B6P (R-3m) by rev-vdW-DF2 => ω_max (no LO–TO splitting) 1051 cm-1, phonon zero-point energy 0.125 eV/atom, molar vibrational entropy at 298 K (per mole of formula units) 45.5 J/(mol K)
MoOCl4 (P-1) by rev-vdW-DF2 (remark: has imaginary modes) => ω_max (no LO–TO splitting) 1001 cm-1, phonon zero-point energy 0.043 eV/atom, molar vibrational entropy at 298 K (per mole of formula units) 198.1 J/(mol K)
Hf2Al3 (Fdd2) by rev-vdW-DF2 => ω_max (no LO–TO splitting) 385 cm-1, phonon zero-point energy 0.039 eV/atom, molar vibrational entropy at 298 K (per mole of formula units) 148.6 J/(mol K)
RuB2 (Pmmn) by rev-vdW-DF2 (remark: has imaginary modes) => ω_max (no LO–TO splitting) 817 cm-1, phonon zero-point energy 0.086 eV/atom, molar vibrational entropy at 298 K (per mole of formula units) 40.8 J/(mol K)
MoZn7 (Fm-3m) by rev-vdW-DF2 => ω_max (no LO–TO splitting) 227 cm-1, phonon zero-point energy 0.025 eV/atom, molar vibrational entropy at 298 K (per mole of formula units) 304.8 J/(mol K)
ditantalum boride (I4/mcm) by rev-vdW-DF2 (remark: has imaginary modes) => ω_max (no LO–TO splitting) 561 cm-1, phonon zero-point energy 0.048 eV/atom, molar vibrational entropy at 298 K (per mole of formula units) 79.5 J/(mol K)
Ti2C (Fd-3m) by rev-vdW-DF2 => ω_max (no LO–TO splitting) 712 cm-1, phonon zero-point energy 0.070 eV/atom, molar vibrational entropy at 298 K (per mole of formula units) 50.9 J/(mol K)
MoSi2-type Ti2Zn (I4/mmm) by rev-vdW-DF2 => ω_max (no LO–TO splitting) 292 cm-1, phonon zero-point energy 0.033 eV/atom, molar vibrational entropy at 298 K (per mole of formula units) 96.2 J/(mol K)
nickel monophosphide (Pbca) by rev-vdW-DF2 => ω_max (no LO–TO splitting) 380 cm-1, phonon zero-point energy 0.045 eV/atom, molar vibrational entropy at 298 K (per mole of formula units) 49.1 J/(mol K)
MoO2I2 (C2/c) by rev-vdW-DF2 (remark: has imaginary modes; its phonons are doubtful) => ω_max (no LO–TO splitting) 913 cm-1, phonon zero-point energy 0.047 eV/atom, molar vibrational entropy at 298 K (per mole of formula units) 162.7 J/(mol K)
trititanium aluminide (P63/mmc) by rev-vdW-DF2 => ω_max (no LO–TO splitting) 316 cm-1, phonon zero-point energy 0.041 eV/atom, molar vibrational entropy at 298 K (per mole of formula units) 102.8 J/(mol K)
D022 vanadium trialuminide by rev-vdW-DF2 => ω_max (no LO–TO splitting) 421 cm-1, phonon zero-point energy 0.050 eV/atom, molar vibrational entropy at 298 K (per mole of formula units) 85.4 J/(mol K)
Ti4P3 (I-43d) by rev-vdW-DF2 => ω_max (no LO–TO splitting) 396 cm-1, phonon zero-point energy 0.048 eV/atom, molar vibrational entropy at 298 K (per mole of formula units) 162.2 J/(mol K)
Ni23B6 (Fm-3m) by rev-vdW-DF2 => ω_max (no LO–TO splitting) 561 cm-1, phonon zero-point energy 0.049 eV/atom, molar vibrational entropy at 298 K (per mole of formula units) 704.2 J/(mol K)
tetragonal Nb4N3 by rev-vdW-DF2 => ω_max (no LO–TO splitting) 611 cm-1, phonon zero-point energy 0.061 eV/atom, molar vibrational entropy at 298 K (per mole of formula units) 149.2 J/(mol K)
L12 Pt3Zn by rev-vdW-DF2 => ω_max (no LO–TO splitting) 206 cm-1, phonon zero-point energy 0.022 eV/atom, molar vibrational entropy at 298 K (per mole of formula units) 164.6 J/(mol K)
Zr3N4 (Pnma) by rev-vdW-DF2 => ω_max (no LO–TO splitting) 762 cm-1, phonon zero-point energy 0.067 eV/atom, molar vibrational entropy at 298 K (per mole of formula units) 130.6 J/(mol K)
Ru2Al3 (I4/mmm) by rev-vdW-DF2 => ω_max (no LO–TO splitting) 411 cm-1, phonon zero-point energy 0.046 eV/atom, molar vibrational entropy at 298 K (per mole of formula units) 119.9 J/(mol K)
hexagonal dipalladium silicide by rev-vdW-DF2 => ω_max (no LO–TO splitting) 402 cm-1, phonon zero-point energy 0.034 eV/atom, molar vibrational entropy at 298 K (per mole of formula units) 101.3 J/(mol K)
Zr3Si (P42/n) by rev-vdW-DF2 => ω_max (no LO–TO splitting) 336 cm-1, phonon zero-point energy 0.034 eV/atom, molar vibrational entropy at 298 K (per mole of formula units) 127.8 J/(mol K)
L12 Al3Sc (Pm-3m) by rev-vdW-DF2 => ω_max (no LO–TO splitting) 332 cm-1, phonon zero-point energy 0.044 eV/atom, molar vibrational entropy at 298 K (per mole of formula units) 96.1 J/(mol K)
palladinite (palladium monoxide) by rev-vdW-DF2 => ω_max (no LO–TO splitting) 618 cm-1, phonon zero-point energy 0.063 eV/atom, molar vibrational entropy at 298 K (per mole of formula units) 42.7 J/(mol K)
Ti7Cl16 (Pnnm) by rev-vdW-DF2 (remark: open d shells are described poorly without a U) => ω_max (no LO–TO splitting) 406 cm-1, phonon zero-point energy 0.039 eV/atom, molar vibrational entropy at 298 K (per mole of formula units) 669.6 J/(mol K)
γ-zirconium monohydride (P42/mmc) by rev-vdW-DF2 => ω_max (no LO–TO splitting) 1330 cm-1, phonon zero-point energy 0.128 eV/atom, molar vibrational entropy at 298 K (per mole of formula units) 37.2 J/(mol K)